Simulation summary

compound; space group; functional; result; experiment
strontium samarium aluminum oxide (SrSmAl3O7); #35; r²SCAN, quasi-harmonic to first order; "mean linear thermal expansion at 300 K by r2SCAN 6.9 10⁻⁶/K; mean linear thermal expansion from 300 to 1000 K by r2SCAN 8.2 10⁻⁶/K; mean Grüneisen parameter at 300 K by r2SCAN 1.08; thermal pressure coefficient at 300 K by r2SCAN 2.40 MPa/K"; -
nickel gallium oxide (Ni2GaO4); #227; r²SCAN, quasi-harmonic to first order; "mean linear thermal expansion at 300 K by r2SCAN 5.4 10⁻⁶/K; mean linear thermal expansion from 300 to 1000 K by r2SCAN 6.8 10⁻⁶/K; mean Grüneisen parameter at 300 K by r2SCAN 1.01; thermal pressure coefficient at 300 K by r2SCAN 3.40 MPa/K"; -
sulvanite Cu3NbSe4; P-43m; r²SCAN, quasi-harmonic to first order; "mean linear thermal expansion at 300 K by r2SCAN 13.8 10⁻⁶/K; mean linear thermal expansion from 300 to 1000 K by r2SCAN 14.3 10⁻⁶/K; mean Grüneisen parameter at 300 K by r2SCAN 0.91; thermal pressure coefficient at 300 K by r2SCAN 1.56 MPa/K"; -
CaAl2Si6O16; #1; r²SCAN, quasi-harmonic to first order; "mean linear thermal expansion at 300 K by r2SCAN 0.46 10⁻⁶/K; mean linear thermal expansion from 300 to 1000 K by r2SCAN 1.8 10⁻⁶/K; mean Grüneisen parameter at 300 K by r2SCAN 0.04; thermal pressure coefficient at 300 K by r2SCAN 0.08 MPa/K"; -
EuGaSn; P63/mmc; r²SCAN, quasi-harmonic to first order; "mean linear thermal expansion at 300 K by r2SCAN 14.4 10⁻⁶/K; mean linear thermal expansion from 300 to 1000 K by r2SCAN 14.7 10⁻⁶/K; mean Grüneisen parameter at 300 K by r2SCAN 1.25; thermal pressure coefficient at 300 K by r2SCAN 1.89 MPa/K"; -
chalcopyrite zinc germanium diphosphide; #122; r²SCAN, quasi-harmonic to first order; "mean linear thermal expansion at 300 K by r2SCAN 6.4 10⁻⁶/K; mean linear thermal expansion from 300 to 1000 K by r2SCAN 7.3 10⁻⁶/K; mean Grüneisen parameter at 300 K by r2SCAN 0.87; thermal pressure coefficient at 300 K by r2SCAN 1.59 MPa/K; thermal expansion along a at 300 K by r2SCAN 7.1 10⁻⁶/K; thermal expansion along b at 300 K by r2SCAN 7.1 10⁻⁶/K"; linear thermal expansion coefficient = 5 10⁻⁶/K (tetragonal, single crystal, along c)
strontium gadolinium oxide (SrGd2O4); #62; r²SCAN, quasi-harmonic to first order; "mean linear thermal expansion at 300 K by r2SCAN 11.3 10⁻⁶/K; mean linear thermal expansion from 300 to 1000 K by r2SCAN 12.33 10⁻⁶/K; mean Grüneisen parameter at 300 K by r2SCAN 1.48; thermal pressure coefficient at 300 K by r2SCAN 3.46 MPa/K"; -
lead bismuth telluride (PbBi2Te4); #166; r²SCAN+rVV10, quasi-harmonic to first order; "mean linear thermal expansion at 300 K by r2SCAN 15.1 10⁻⁶/K; mean Grüneisen parameter at 300 K by r2SCAN 1.16; thermal pressure coefficient at 300 K by r2SCAN 1.36 MPa/K; thermal expansion along a at 300 K by r2SCAN 13.6 10⁻⁶/K; thermal expansion along b at 300 K by r2SCAN 13.6 10⁻⁶/K; thermal expansion along c at 300 K by r2SCAN 18.1 10⁻⁶/K"; -
titanium indium carbide (Ti3InC2); #194; r²SCAN, quasi-harmonic to first order; "mean linear thermal expansion at 300 K by r2SCAN 6.94 10⁻⁶/K; mean linear thermal expansion from 300 to 1000 K by r2SCAN 8.2 10⁻⁶/K; mean Grüneisen parameter at 300 K by r2SCAN 1.36; thermal pressure coefficient at 300 K by r2SCAN 3.24 MPa/K"; -
lanthanum hexaboride; #221; r²SCAN, quasi-harmonic to first order; "mean linear thermal expansion at 300 K by r2SCAN 5.2 10⁻⁶/K; mean linear thermal expansion from 300 to 1000 K by r2SCAN 7.3 10⁻⁶/K; mean Grüneisen parameter at 300 K by r2SCAN 1.24; thermal pressure coefficient at 300 K by r2SCAN 2.73 MPa/K"; linear thermal expansion coefficient = 6.4 10⁻⁶/K (cubic, ceramic)
Ba2Hf7O16; R-3; r²SCAN, quasi-harmonic to first order; "mean linear thermal expansion at 300 K by r2SCAN 7.2 10⁻⁶/K; mean linear thermal expansion from 300 to 1000 K by r2SCAN 8.4 10⁻⁶/K; mean Grüneisen parameter at 300 K by r2SCAN 1.67; thermal pressure coefficient at 300 K by r2SCAN 4.18 MPa/K; thermal expansion along a at 300 K by r2SCAN 7.7 10⁻⁶/K; thermal expansion along b at 300 K by r2SCAN 7.7 10⁻⁶/K"; -
Ca4Ta2O9; P-3c1; r²SCAN, quasi-harmonic to first order; "mean linear thermal expansion at 300 K by r2SCAN 8.04 10⁻⁶/K; mean linear thermal expansion from 300 to 1000 K by r2SCAN 9.4 10⁻⁶/K; mean Grüneisen parameter at 300 K by r2SCAN 1.24; thermal pressure coefficient at 300 K by r2SCAN 2.97 MPa/K"; -
hafnium aluminum boride (Hf3AlB8); #191; r²SCAN, quasi-harmonic to first order; "mean linear thermal expansion at 300 K by r2SCAN 6.3 10⁻⁶/K; mean linear thermal expansion from 300 to 1000 K by r2SCAN 8.14 10⁻⁶/K; mean Grüneisen parameter at 300 K by r2SCAN 1.53; thermal pressure coefficient at 300 K by r2SCAN 4.26 MPa/K"; -
copper indium tin selenide (CuInSnSe4); #82; r²SCAN, quasi-harmonic to first order; "mean linear thermal expansion at 300 K by r2SCAN 10.6 10⁻⁶/K; mean linear thermal expansion from 300 to 1000 K by r2SCAN 10.9 10⁻⁶/K; mean Grüneisen parameter at 300 K by r2SCAN 0.71; thermal pressure coefficient at 300 K by r2SCAN 1.03 MPa/K"; -
MgNiP; Pnma; r²SCAN, quasi-harmonic to first order; "mean linear thermal expansion at 300 K by r2SCAN 15.3 10⁻⁶/K; mean linear thermal expansion from 300 to 1000 K by r2SCAN 16.6 10⁻⁶/K; mean Grüneisen parameter at 300 K by r2SCAN 2.03; thermal pressure coefficient at 300 K by r2SCAN 5.66 MPa/K"; -
CoCu3Al4 intermetallic; #123; r²SCAN, quasi-harmonic to first order; "mean linear thermal expansion at 300 K by r2SCAN 14.0 10⁻⁶/K; mean linear thermal expansion from 300 to 1000 K by r2SCAN 15.0 10⁻⁶/K; mean Grüneisen parameter at 300 K by r2SCAN 2.00; thermal pressure coefficient at 300 K by r2SCAN 5.95 MPa/K"; -